GaV2O4 in Fd-3m, cubic, +1% biaxial strain in the (110) plane by DFT (LDA) => crystal density 5.734 g/cm^3, avg. NN distance rNN 1.874 Å, minimum distance from O to its nearest neighbors 1.817 Å, maximum distance from O to its first-shell neighbors 2.020 Å, strain perpendicular to the (110) plane -1.244 %
AlYSi2O7 in C2, monoclinic by DFT-PBEsol => crystal density 3.919 g/cm^3, avg. NN distance rNN 1.705 Å, a 6.510 Å, unit cell dimension b 8.230 Å, c lattice constant 4.564 Å, angle β between the conventional lattice vectors a and c 100.2 deg
GaAl2In3O9 in P-3m1, trigonal by DFT-PBE => crystal density 6.262 g/cm^3, avg. NN distance rNN 1.980 Å, a 5.305 Å, c lattice constant 6.661 Å, average In-site bond length (12 nearest neighbors) 2.675 Å
ordered Mg0.2Hg0.8S in I-4m2, tetragonal by DFT-PBEsol => crystal density 6.621 g/cm^3, avg. NN distance rNN 2.515 Å, a 4.140 Å, c lattice constant 28.88 Å, average Mg-site bond length (4 nearest neighbors) 2.452 Å
CdAu2Pr in Fm-3m, cubic, +1.5% biaxial strain in the (001) plane by DFT-PBEsol (remark: not the ground state) => crystal density 12.51 g/cm^3, avg. NN distance rNN 3.034 Å, minimum distance from Au to its nearest neighbors 3.034 Å, maximum distance from Au to its first-shell neighbors 3.034 Å, strain perpendicular to the (001) plane -2.060 %
NiAs in P63/mmc, started as wurtzite by DFT-PBEsol => crystal density 6.717 g/cm^3, avg. NN distance rNN 2.300 Å, a 3.983 Å, c lattice constant 4.808 Å, min. NN distance for Ni 2.300 Å; vs expt.: density = 7.77 g/cm³ (niccolite, hexagonal), a = 3.6, c = 5 Å (NiAs type)
Cd3SSe2 in P-3m1 by DFT-PBEsol => crystal density 6.780 g/cm^3, avg. NN distance rNN 2.770 Å, a 3.931 Å, c lattice constant 9.649 Å, average Cd-site bond length (6 nearest neighbors) 2.782 Å
SrAl2SnO6 in P-3m1 by DFT-PBE => crystal density 4.754 g/cm^3, avg. NN distance rNN 1.940 Å, a 3.529 Å, c lattice constant 11.54 Å, average Sn-site bond length (8 nearest neighbors) 2.213 Å
AlFe3H in Pm-3m, cubic, -1.6% uniaxial strain along [110] by DFT-PBEsol => crystal density 6.794 g/cm^3, avg. NN distance rNN 1.955 Å, minimum distance from Al to its nearest neighbors 2.529 Å, maximum distance from Al to its first-shell neighbors 2.575 Å, average Poisson strain 0.569 %
NiFeB2 in Pmc21, orthorhombic by DFT-PBEsol => crystal density 7.376 g/cm^3, avg. NN distance rNN 1.948 Å, a 3.038 Å, unit cell dimension b 3.899 Å, c lattice constant 5.176 Å, average Ni-site bond length (7 nearest neighbors) 2.111 Å
ReW3S7Te in P3m1, trigonal by rVV10 => crystal density 7.811 g/cm^3, avg. NN distance rNN 2.467 Å, a 3.228 Å, c lattice constant 25.67 Å, average W-site bond length (6 nearest neighbors) 2.444 Å
MgMnSeTe in Pmm2 by DFT-PBEsol (remark: not the ground state) => crystal density 4.185 g/cm^3, avg. NN distance rNN 2.585 Å, a 4.325 Å, unit cell dimension b 4.344 Å, c lattice constant 6.037 Å, average Mn-site bond length (4 nearest neighbors) 2.611 Å